DFT results

Crystal, Space group, Case, Functional, Remark, Formation energy [eV]
MgSc4In3, Pmma, "neutral In vacancy (site 3 of 3), 32-atom cell, from the pure elements", DFT (PBEsol), -, 2.08
tetragonal Ca2Zn7Ga, "P-4m2, No. 115", "neutral Ga self-interstitial, pure-element reservoirs, 30-atom supercell", DFT (PBEsol), doubtful, 1.28
tetragonal ScPt5Si, "P4/mmm, No. 123", "neutral Pt vacancy (11-fold site), pure-element reservoirs, 28-atom supercell", MACE-MPA-0 (machine-learned potential), -, 1.73
triclinic Nb3Se5, "P1, No. 1", "neutral Nb vacancy (site 5 of 6), 48-atom cell, Nb-rich growth conditions", hybrid DFT (HSE06), doubtful: it includes the strain energy of another functional's geometry, 4.16
tetragonal Ta2W9Mo, "I4/mmm, No. 139", "neutral W vacancy (site 1 of 4), pure-element reservoirs, 24-atom supercell", hybrid DFT (HSE06), doubtful: it includes the strain energy of another functional's geometry, 4.25
tetragonal EuZn2Sn2, "P4/nmm, No. 129", "neutral Sn vacancy (5-fold site), pure-element reservoirs, 30-atom supercell", DFT (r2SCAN), doubtful, 0.86
monoclinic Y3Cu9Al2, "C2/m, No. 12", "neutral Y vacancy (18-fold site), pure-element reservoirs, 28-atom supercell", DFT (r2SCAN), -, 3.60
hexagonal VMo3N4, "P-6m2, No. 187", "neutral N vacancy (next to 3 Mo and 3 V), pure-element reservoirs, 32-atom supercell", DFT (PBEsol), -, 2.95